- HCl adsorbed on Cl-precovered Mo(110) with 8.9 Cl atoms per nm², supercell area of 1.12 nm²: optB88-vdW//rev-vdW-DF2 (remark: the same calculation in rev-vdW-DF2 missed its lab check on clean surfaces) chemisorption or physisorption energy (negative if bound) -0.24 eV